DFT results

DFT-r2SCAN run on amorphous InGaZnO4 cooled from the melt at 270 K/ps, O atom (bonded to 2 In, 1 Ga and 1 Zn; 2.88 Å from the defect) at an O vacancy holding one H (charge -1; as H on metal; the missing O was bonded to 2 In and 2 Zn; nearest metals Zn at 1.8 Å, In at 2.1 Å, Zn at 2.1 Å, In at 2.4 Å and Ga at 3.3 Å) (remark: not checked against measurements; a learned potential made the glass; it may ionize in a larger cell; metals trap two of the electrons, and in HSE06 such forms are almost never as stable as charge +1; without the cell's charged background, about 0.2 eV higher per unit of positive charge; with the core hole its sign may differ) finished: initial-state ΔBE(O 1s) vs. the O mean in the defect-free film = 0.07 eV, initial-state O 1s core-level shift (CLS) from the same atom's binding energy in the pristine structure = -0.01 eV